Calculated properties

Cd3Zn3S5Se (P3m1)
functional: PBE0
calculated Eg: 2.97 eV